Relaxed structures from a DFT study of these cases:
- the reaction MoOF3* + H2 → MoHOF2* + HF on amorphous MoO3 with 4.1 OH per nm² (a model of molybdenum's native oxide), carrying the product of O-H* + MoOF4 → O-MoOF3* + HF
- the reaction MoOF3* + H2 → MoHF3(OH)* on amorphous MoO3 with 4.1 OH per nm² (a model of molybdenum's native oxide), carrying the product of O-H* + MoOF4 → O-MoOF3* + HF

They can include metastable forms and reference structures, such as a clean host or a free molecule. Learned potentials proposed many of the starting structures, and made any amorphous part.

A slab (F3H7Mo25O76), relaxed in r2SCAN+rVV10 with the first 43 atoms held:
111
Lattice="13 0 0 -6.5 11.2583 0 0 0 27.5" pbc="T T F"
O -2.15 4.494 6
O -0.95 9.185 7.228
O 8.567 1.091 7.396
Mo -2.117 4.834 7.626
O -1.539 6.527 7.747
O 6.435 5.624 7.984
O 9.152 5.327 8.115
O -0.499 4.086 8.322
O 10.257 3.019 8.43
O 5.812 8.746 8.506
O 2.169 2.164 8.592
O 3.189 4.625 8.637
Mo -1.074 8.255 8.609
O 0.763 7.199 8.722
Mo 8.962 1.84 8.828
O 2.924 8.847 8.979
O 7.749 3.328 9.081
Mo 7.602 5.463 9.164
O -2.623 8.65 9.317
O 4.824 2.537 9.488
Mo 2.947 3.269 9.6
O 0.022 9.267 9.84
O 9.829 0.616 9.915
O -0.38 1.605 9.936
O 7.693 7.056 9.885
Mo 1.635 8.255 9.87
Mo -0.29 3.282 9.985
O -5.095 9.765 10.029
O 7.378 1.193 10.089
Mo 6.277 8.704 10.109
O -2.503 11.09 10.23
Mo 6.331 2.698 10.397
O 1.331 3.843 10.587
O 6.424 4.612 10.554
O -1.199 6.78 10.633
O 5.244 7.024 10.683
O 5.21 9.742 10.908
Mo -3.538 9.984 10.949
O 9.081 5.018 10.977
O -1.529 3.874 11.064
O 2.178 7.141 11.236
O 3.85 4.557 11.278
O 2.118 9.838 11.312
O 3.064 2.081 11.438
Mo 8.982 0.258 11.619
O 9.047 2.457 11.704
Mo 4.923 5.753 11.888
O 5.962 2.47 12.05
O -2.731 8.579 11.957
Mo 9.686 4.034 12.265
Mo -1.508 7.226 12.269
O -4.117 10.903 12.343
O 7.075 8.24 12.391
O 10.261 0.22 12.69
O 7.461 0.491 12.816
O 0.166 7.732 12.763
O 0.813 1.908 12.921
O -2.1 5.714 12.918
Mo 2.739 1.642 13.079
O 6.123 5.103 13.11
O 3.924 6.664 13.07
Mo 1.958 7.082 13.214
O 4.519 0.788 13.506
O 11.098 3.033 13.469
O 8.652 4.426 13.616
O 1.503 5.604 13.877
Mo 6.232 1.117 13.998
O 3.102 3.047 13.966
Mo 7.046 8.337 14.124
Mo -0.52 2.179 14.18
O -1.895 7.961 14.394
O 2.226 8.224 14.462
O 6.727 2.791 14.579
O -4.548 9.179 14.747
O 5.636 9.208 14.71
O 2.113 0.678 14.865
O 12 0.656 14.903
Mo 6.814 4.666 14.896
O 7.172 6.682 14.87
H 2.849 9.479 15.137
O 6.536 0.107 15.292
O 0.145 3.166 15.399
O 3.325 10.289 15.497
H 2.776 3.3 15.744
H -0.713 4.644 15.823
O 5.389 4.8 15.756
H 8.581 6.797 15.936
O -2.518 10.264 15.865
O -1.44 5.275 16.018
Mo -2.408 8.364 16.005
F 4.614 1.931 16.065
O 8.076 4.59 16.204
O -3.524 6.753 16.328
Mo 4.926 10.41 16.331
Mo -4.26 10.908 16.284
O 10.282 2.904 16.489
O -5.982 10.611 16.603
O 2.765 3.493 16.716
Mo 9.99 4.582 16.744
O -1.095 8.106 16.999
H 10.816 1.446 17.124
O 4.961 9.099 17.368
O -3.916 9.156 17.359
O 11.081 0.544 17.461
O 2.667 0.919 17.538
Mo 3.853 2.423 17.742
H -4.651 8.629 17.693
F 5.603 2.845 18.094
O 10.032 4.791 18.406
H 3.577 3.848 18.56
F 3.717 1.944 19.524

A slab (F3H7Mo25O76), relaxed in r2SCAN+rVV10 with the first 43 atoms held:
111
Lattice="13 0 0 -6.5 11.2583 0 0 0 27.5" pbc="T T F"
O -2.15 4.494 6
O -0.95 9.185 7.228
O 8.567 1.091 7.396
Mo -2.117 4.834 7.626
O -1.539 6.527 7.747
O 6.435 5.624 7.984
O 9.152 5.327 8.115
O -0.499 4.086 8.322
O 10.257 3.019 8.43
O 5.812 8.746 8.506
O 2.169 2.164 8.592
O 3.189 4.625 8.637
Mo -1.074 8.255 8.609
O 0.763 7.199 8.722
Mo 8.962 1.84 8.828
O 2.924 8.847 8.979
O 7.749 3.328 9.081
Mo 7.602 5.463 9.164
O -2.623 8.65 9.317
O 4.824 2.537 9.488
Mo 2.947 3.269 9.6
O 0.022 9.267 9.84
O 9.829 0.616 9.915
O -0.38 1.605 9.936
O 7.693 7.056 9.885
Mo 1.635 8.255 9.87
Mo -0.29 3.282 9.985
O -5.095 9.765 10.029
O 7.378 1.193 10.089
Mo 6.277 8.704 10.109
O -2.503 11.09 10.23
Mo 6.331 2.698 10.397
O 1.331 3.843 10.587
O 6.424 4.612 10.554
O -1.199 6.78 10.633
O 5.244 7.024 10.683
O 5.21 9.742 10.908
Mo -3.538 9.984 10.949
O 9.081 5.018 10.977
O -1.529 3.874 11.064
O 2.178 7.141 11.236
O 3.85 4.557 11.278
O 2.118 9.838 11.312
O 3.055 2.062 11.42
Mo 9 0.254 11.621
O 9.072 2.454 11.706
Mo 4.917 5.757 11.885
O -2.727 8.576 11.965
O 5.977 2.465 12.054
Mo 9.684 4.038 12.271
Mo -1.512 7.226 12.267
O -4.105 10.905 12.338
O 7.094 8.248 12.363
O 10.288 0.206 12.679
O 7.497 0.497 12.84
O 0.164 7.734 12.762
O -2.122 5.72 12.921
O 0.848 1.987 12.975
Mo 2.767 1.686 13.089
O 6.137 5.122 13.097
O 3.92 6.66 13.073
Mo 1.949 7.075 13.212
O 4.539 0.778 13.523
O 11.112 3.071 13.492
O 8.621 4.4 13.615
O 3.249 3.091 13.88
O 1.496 5.591 13.862
Mo 6.241 1.129 13.991
Mo 7.066 8.351 14.095
Mo -0.509 2.218 14.214
O -1.881 7.954 14.407
O 2.224 8.204 14.472
O 6.626 2.824 14.609
O -4.535 9.204 14.713
O 5.645 9.206 14.676
O 7.205 6.696 14.845
O 2.157 0.713 14.879
O 12.003 0.669 14.871
Mo 6.798 4.692 14.884
H 2.861 9.474 15.11
O 6.52 0.17 15.329
O 0.114 3.158 15.492
O 3.338 10.29 15.454
O 5.352 4.897 15.723
H -0.713 4.628 15.907
H 8.587 6.791 15.905
O -2.51 10.257 15.876
Mo -2.403 8.36 16.013
O -1.433 5.271 16.099
O 8.045 4.602 16.194
H 3.74 4.457 16.332
O -3.526 6.742 16.317
Mo 4.934 10.414 16.3
Mo -4.255 10.907 16.274
F 4.461 2.031 16.366
O 10.24 2.916 16.488
O -5.99 10.614 16.555
O 2.945 4.084 16.789
Mo 9.966 4.593 16.764
O -1.101 8.099 17.019
H 10.793 1.442 17.103
O -3.941 9.139 17.333
O 4.962 9.099 17.332
O 11.073 0.544 17.432
O 2.643 0.854 17.588
H -4.681 8.609 17.653
Mo 3.4 2.622 17.805
H 1.757 2.881 17.919
F 4.861 3.575 18.429
O 9.97 4.777 18.429
F 3.083 2.361 19.598
